Calculated properties

Calculations on an isolated Fe⁰–Ni⁰ atom pair (lowest electronic state found, head-on collision, vs. center-of-mass energy) with scalar-relativistic ωB97M-V (remark: not checked against measurements) yield a distance of closest approach at 1000 eV of 0.521 Å and a distance of closest approach at 3000 eV of 0.3695 Å.
With scalar-relativistic LDA, we obtain for an isolated Cr⁰–Xe⁰ atom pair (lowest electronic state found, head-on collision, vs. center-of-mass energy) (remark: not checked against measurements) a distance of closest approach at 1000 eV of 0.617 Å and a distance of closest approach at 3000 eV of 0.4392 Å.
With scalar-relativistic CCSD(T), we obtain for an isolated Ca⁰–Ag⁰ atom pair (lowest electronic state found, head-on collision, vs. center-of-mass energy) (remark: not checked against measurements) a distance of closest approach at 1000 eV of 0.592 Å and a distance of closest approach at 3000 eV of 0.4034 Å.
With scalar-relativistic PBE0, we obtain for an isolated Ca⁰–V⁰ atom pair (lowest electronic state found, head-on collision, vs. center-of-mass energy) (remark: not checked against measurements) a distance of closest approach at 1 eV of 1.987 Å, a distance of closest approach at 3 eV of 1.745 Å, a distance of closest approach at 10 eV of 1.470 Å, a distance of closest approach at 30 eV of 1.213 Å, a distance of closest approach at 100 eV of 0.930 Å and a distance of closest approach at 300 eV of 0.704 Å.
With scalar-relativistic r2SCAN, we obtain for an isolated Rh⁰–W⁰ atom pair (lowest electronic state found, head-on collision, vs. center-of-mass energy) (remark: not checked against measurements; lacks spin-orbit coupling, which matters here) a distance of closest approach at 1 eV of 1.704 Å, a distance of closest approach at 3 eV of 1.654 Å, a distance of closest approach at 10 eV of 1.538 Å, a distance of closest approach at 30 eV of 1.378 Å and a distance of closest approach at 100 eV of 1.159 Å.
Calculations on an isolated Mn⁰–In⁰ atom pair (lowest electronic state found, head-on collision, vs. center-of-mass energy) with scalar-relativistic ωB97M-V (remark: not checked against measurements) yield a distance of closest approach at 1000 eV of 0.609 Å and a distance of closest approach at 3000 eV of 0.4318 Å.
Calculations on an isolated pair of neutral Ar and Fe atoms (lowest electronic state found, head-on collision, by centre-of-mass energy) with scalar-relativistic CCSD(T) (remark: not checked against measurements; less sure, as one determinant describes the pair poorly) yield a distance of closest approach at 1 eV of 2.266 Å and a distance of closest approach at 10 eV of 1.504 Å.
Calculations on an isolated Na⁰–Lu⁰ atom pair (lowest electronic state found, head-on collision, vs. center-of-mass energy) with scalar-relativistic MP2 (remark: not checked against measurements) yield a distance of closest approach at 1 eV of 2.478 Å, a distance of closest approach at 3 eV of 2.054 Å, a distance of closest approach at 10 eV of 1.611 Å, a distance of closest approach at 30 eV of 1.287 Å, a distance of closest approach at 100 eV of 0.974 Å and a distance of closest approach at 300 eV of 0.730 Å.
Calculations on an isolated pair of neutral Cs and Tl atoms (lowest electronic state found, head-on collision, by centre-of-mass energy) with scalar-relativistic CCSD(T) (remark: not checked against measurements; lacks spin-orbit coupling, which matters here) yield a distance of closest approach at 1 eV of 2.625 Å, a distance of closest approach at 3 eV of 2.357 Å, a distance of closest approach at 10 eV of 2.003 Å, a distance of closest approach at 30 eV of 1.669 Å and a distance of closest approach at 100 eV of 1.330 Å.
With scalar-relativistic r2SCAN, we obtain for an isolated pair of neutral Sc and I atoms (lowest electronic state found, head-on collision, by centre-of-mass energy) (remark: not checked against measurements) a distance of closest approach at 1 eV of 1.987 Å, a distance of closest approach at 3 eV of 1.903 Å, a distance of closest approach at 10 eV of 1.723 Å, a distance of closest approach at 30 eV of 1.474 Å, a distance of closest approach at 100 eV of 1.156 Å and a distance of closest approach at 300 eV of 0.871 Å.
Calculations on an isolated pair of neutral Zn and Br atoms (lowest electronic state found, head-on collision, by centre-of-mass energy) with scalar-relativistic LDA (remark: not checked against measurements) yield a distance of closest approach at 1 eV of 1.735 Å, a distance of closest approach at 3 eV of 1.651 Å, a distance of closest approach at 10 eV of 1.483 Å, a distance of closest approach at 30 eV of 1.271 Å, a distance of closest approach at 100 eV of 1.014 Å and a distance of closest approach at 300 eV of 0.801 Å.
With scalar-relativistic MP2, we obtain for an isolated Na⁰–Re⁰ atom pair (lowest electronic state found, head-on collision, vs. center-of-mass energy) (remark: not checked against measurements; lacks spin-orbit coupling, which matters here; less sure, as one determinant describes the pair poorly) a distance of closest approach at 1 eV of 2.341 Å.
With scalar-relativistic LDA, we obtain for an isolated In⁰–Te⁰ atom pair (lowest electronic state found, head-on collision, vs. center-of-mass energy) (remark: not checked against measurements) a distance of closest approach at 1 eV of 1.966 Å, a distance of closest approach at 3 eV of 1.890 Å, a distance of closest approach at 10 eV of 1.727 Å, a distance of closest approach at 30 eV of 1.507 Å, a distance of closest approach at 100 eV of 1.234 Å and a distance of closest approach at 300 eV of 0.992 Å.
With scalar-relativistic r2SCAN, we obtain for an isolated B⁰–Fe⁰ atom pair (lowest electronic state found, head-on collision, vs. center-of-mass energy) (remark: not checked against measurements) a distance of closest approach at 1000 eV of 0.3127 Å and a distance of closest approach at 3000 eV of 0.1918 Å.
Calculations on an isolated pair of neutral Zr and Mo atoms (lowest electronic state found, head-on collision, by centre-of-mass energy) with scalar-relativistic r2SCAN (remark: not checked against measurements; r2SCAN's free Zr atom has a configuration that isn't the lowest in CCSD(T)) yield a distance of closest approach at 1 eV of 1.700 Å, a distance of closest approach at 3 eV of 1.641 Å, a distance of closest approach at 10 eV of 1.513 Å, a distance of closest approach at 30 eV of 1.345 Å, a distance of closest approach at 100 eV of 1.120 Å and a distance of closest approach at 300 eV of 0.904 Å.
With scalar-relativistic Hartree-Fock, we obtain for an isolated Sb⁰–Lu⁰ atom pair (lowest electronic state found, head-on collision, vs. center-of-mass energy) (remark: not checked against measurements) a distance of closest approach at 1000 eV of 0.736 Å and a distance of closest approach at 3000 eV of 0.541 Å.
Calculations on an isolated pair of neutral He and Lu atoms (lowest electronic state found, head-on collision, by centre-of-mass energy) with scalar-relativistic CCSD(T) (remark: not checked against measurements) yield a distance of closest approach at 3 eV of 1.508 Å, a distance of closest approach at 10 eV of 1.209 Å, a distance of closest approach at 30 eV of 0.933 Å, a distance of closest approach at 100 eV of 0.659 Å, a distance of closest approach at 300 eV of 0.4649 Å and a distance of closest approach at 1000 eV of 0.2936 Å.
Calculations on an isolated Na⁰–Cs⁰ atom pair (lowest electronic state found, head-on collision, vs. center-of-mass energy) with scalar-relativistic ωB97M-V (remark: not checked against measurements) yield a distance of closest approach at 1000 eV of 0.526 Å.
Calculations on an isolated pair of neutral N and Ca atoms (lowest electronic state found, head-on collision, by centre-of-mass energy) with scalar-relativistic LDA (remark: not checked against measurements) yield a distance of closest approach at 3000 eV of 0.2055 Å.
Calculations on an isolated pair of neutral V and Ga atoms (lowest electronic state found, head-on collision, by centre-of-mass energy) with scalar-relativistic LDA (remark: not checked against measurements) yield a distance of closest approach at 1 eV of 1.787 Å, a distance of closest approach at 3 eV of 1.682 Å, a distance of closest approach at 10 eV of 1.476 Å, a distance of closest approach at 30 eV of 1.240 Å, a distance of closest approach at 100 eV of 0.981 Å and a distance of closest approach at 300 eV of 0.743 Å.
Calculations on an isolated Co⁰–Hg⁰ atom pair (lowest electronic state found, head-on collision, vs. center-of-mass energy) with scalar-relativistic MP2 (remark: not checked against measurements; less sure, as one determinant describes the pair poorly) yield a distance of closest approach at 30 eV of 1.416 Å, a distance of closest approach at 100 eV of 1.129 Å and a distance of closest approach at 300 eV of 0.884 Å.
With scalar-relativistic LDA, we obtain for an isolated pair of neutral Si and Lu atoms (lowest electronic state found, head-on collision, by centre-of-mass energy) (remark: not checked against measurements) a distance of closest approach at 1000 eV of 0.555 Å and a distance of closest approach at 3000 eV of 0.3869 Å.
Calculations on an isolated Cu⁰–Rb⁰ atom pair (lowest electronic state found, head-on collision, vs. center-of-mass energy) with scalar-relativistic Hartree-Fock (remark: not checked against measurements) yield a distance of closest approach at 1000 eV of 0.594 Å and a distance of closest approach at 3000 eV of 0.4132 Å.
Calculations on an isolated Pd⁰–La⁰ atom pair (lowest electronic state found, head-on collision, vs. center-of-mass energy) with scalar-relativistic ωB97M-V (remark: not checked against measurements) yield a distance of closest approach at 1 eV of 1.855 Å, a distance of closest approach at 3 eV of 1.780 Å, a distance of closest approach at 10 eV of 1.633 Å, a distance of closest approach at 30 eV of 1.440 Å, a distance of closest approach at 100 eV of 1.197 Å and a distance of closest approach at 300 eV of 0.973 Å.
Calculations on an isolated Rb⁰–Ba⁰ atom pair (lowest electronic state found, head-on collision, vs. center-of-mass energy) with scalar-relativistic LDA (remark: not checked against measurements) yield a distance of closest approach at 1000 eV of 0.699 Å and a distance of closest approach at 3000 eV of 0.4939 Å.
With scalar-relativistic MP2, we obtain for an isolated Br⁰–Te⁰ atom pair (lowest electronic state found, head-on collision, vs. center-of-mass energy) (remark: not checked against measurements) a distance of closest approach at 1 eV of 1.963 Å, a distance of closest approach at 3 eV of 1.880 Å, a distance of closest approach at 10 eV of 1.710 Å, a distance of closest approach at 30 eV of 1.487 Å, a distance of closest approach at 100 eV of 1.192 Å and a distance of closest approach at 300 eV of 0.929 Å.
Calculations on an isolated Ar⁰–Ru⁰ atom pair (lowest electronic state found, head-on collision, vs. center-of-mass energy) with scalar-relativistic Hartree-Fock (remark: not checked against measurements) yield a distance of closest approach at 1000 eV of 0.564 Å and a distance of closest approach at 3000 eV of 0.3856 Å.
Calculations on an isolated Ni⁰–Cd⁰ atom pair (lowest electronic state found, head-on collision, vs. center-of-mass energy) with scalar-relativistic CCSD(T) (remark: not checked against measurements) yield a distance of closest approach at 1 eV of 2.034 Å, a distance of closest approach at 3 eV of 1.862 Å, a distance of closest approach at 100 eV of 1.091 Å and a distance of closest approach at 300 eV of 0.844 Å.
With scalar-relativistic CCSD(T), we obtain for an isolated Li⁰–Mn⁰ atom pair (lowest electronic state found, head-on collision, vs. center-of-mass energy) (remark: not checked against measurements) a distance of closest approach at 1 eV of 2.029 Å, a distance of closest approach at 10 eV of 1.141 Å, a distance of closest approach at 30 eV of 0.864 Å, a distance of closest approach at 100 eV of 0.618 Å, a distance of closest approach at 300 eV of 0.4176 Å and a distance of closest approach at 1000 eV of 0.2585 Å.
Calculations on an isolated Zn⁰–Ba⁰ atom pair (lowest electronic state found, head-on collision, vs. center-of-mass energy) with scalar-relativistic PBE0 (remark: not checked against measurements) yield a distance of closest approach at 1 eV of 2.586 Å, a distance of closest approach at 3 eV of 2.175 Å, a distance of closest approach at 10 eV of 1.770 Å, a distance of closest approach at 30 eV of 1.447 Å, a distance of closest approach at 100 eV of 1.131 Å and a distance of closest approach at 300 eV of 0.887 Å.
Calculations on an isolated pair of neutral Sn and W atoms (lowest electronic state found, head-on collision, by centre-of-mass energy) with scalar-relativistic LDA (remark: not checked against measurements) yield a distance of closest approach at 300 eV of 0.983 Å, a distance of closest approach at 1000 eV of 0.739 Å and a distance of closest approach at 3000 eV of 0.545 Å.
Calculations on an isolated pair of neutral Rb and Nb atoms (lowest electronic state found, head-on collision, by centre-of-mass energy) with scalar-relativistic Hartree-Fock (remark: not checked against measurements) yield a distance of closest approach at 1000 eV of 0.643 Å and a distance of closest approach at 3000 eV of 0.4619 Å.